DFT results

Crystal & Symmetry & System & Theory & Remark & Result \\
\hline
LaPtGaN & P4/nmm & +2.4% uniaxial deformation along [100] & WC & - & near-Fermi-level density of states (DOS, window half-width ≈ 0.2 eV) 0.341 states/eV per atom \\
SrNi3B & Imma & - & PBEsol+SOC & - & near-Fermi-level density of states (DOS, window half-width ≈ 0.2 eV) 0.445 states/eV per atom \\
Ti3Ag & Pm-3m & - & WC & - & near-Fermi-level density of states (DOS, window half-width ≈ 0.2 eV) 1.884 states/eV per atom; avg. Fermi velocity v$_F$ 1.605 10⁵ m/s \\
Co2PtNi & Pmma & at 8 GPa & DFT-r2SCAN & - & near-Fermi-level density of states (DOS, window half-width ≈ 0.2 eV) 0.781 states/eV per atom; degree of spin polarisation around E$_F$ -61.80 %; max. atomic spin moment m$_s$ 1.940 Bohr magnetons \\
PdSn$_4$ & Ccce & +3% uniaxial deformation along [100] & DFT-r2SCAN & - & near-Fermi-level density of states (DOS, window half-width ≈ 0.2 eV) 0.373 states/eV per atom; axial stress under uniaxial loading (tensile positive) 2.169 GPa \\
Y2Mn3NiSi4 & P-4m2 & - & DFT-PBEsol & - & near-Fermi-level density of states (DOS, window half-width ≈ 0.2 eV) 0.591 states/eV per atom; degree of spin polarisation around E$_F$ 2.22 %; max. atomic spin moment m$_s$ 2.008 Bohr magnetons \\
BaHgSb$_2$ & P4/nmm & - & DFT-HSE06 & doubtful & near-Fermi-level density of states (DOS, window half-width ≈ 0.2 eV) 0.149 states/eV per atom \\
Sc$_5$Ag$_4$Al & P4/mmm & +0.75% (100) biaxial strain & DFT (LDA) & - & near-Fermi-level density of states (DOS, window half-width ≈ 0.2 eV) 0.780 states/eV per atom; elastic strain energy 0.505 meV/atom; mean in-plane stress (negative in compression) 0.618 GPa \\
LuAsSb & P4/nmm & lattice fixed to that of CeAsSb & DFT (LDA) & doubtful & near-Fermi-level density of states (DOS, window half-width ≈ 0.2 eV) 0.649 states/eV per atom \\
MgRh$_6$Pt & C2/m & - & DFT-PBEsol & - & near-Fermi-level density of states (DOS, window half-width ≈ 0.2 eV) 1.176 states/eV per atom \\
Hf3Si2 & P4/mbm & - & DFT-PBEsol & - & near-Fermi-level density of states (DOS, window half-width ≈ 0.2 eV) 0.682 states/eV per atom \\
CoPdNi3 & Imm2 & +1.2% uniaxial strain along [001] & DFT-PBEsol & - & near-Fermi-level density of states (DOS, window half-width ≈ 0.2 eV) 1.375 states/eV per atom; degree of spin polarisation around E$_F$ -76.57 %; max. atomic spin moment m$_s$ 1.804 Bohr magnetons; elastic strain energy 1.067 meV/atom; axial stress under uniaxial loading (tensile positive) 2.482 GPa \\
Y$_2$CoNi$_3$Si$_4$ & P-4m2 & +1.5% biaxial strain in (100), no Poisson relaxation & DFT-PBEsol & - & near-Fermi-level density of states (DOS, window half-width ≈ 0.2 eV) 0.526 states/eV per atom; degree of spin polarisation around E$_F$ 4.49 %; max. atomic spin moment m$_s$ 0.460 Bohr magnetons; elastic strain energy 7.013 meV/atom; mean in-plane stress (negative in compression) 5.158 GPa \\
Ca$_2$Fe$_2$Pb$_2$C & C2/m & - & MGGAC & - & near-Fermi-level density of states (DOS, window half-width ≈ 0.2 eV) 0.516 states/eV per atom \\
Rh$_2$Co$_3$PtAl$_2$ & Pmmm & - & r²SCAN+rVV10 & - & near-Fermi-level density of states (DOS, window half-width ≈ 0.2 eV) 0.453 states/eV per atom; degree of spin polarisation around E$_F$ -50.71 %; max. atomic spin moment m$_s$ 1.999 Bohr magnetons \\
Cr$_5$W$_4$ & P-3m1 & lattice fixed to that of V$_5$W$_4$ & DFT-r2SCAN & - & near-Fermi-level density of states (DOS, window half-width ≈ 0.2 eV) 0.597 states/eV per atom \\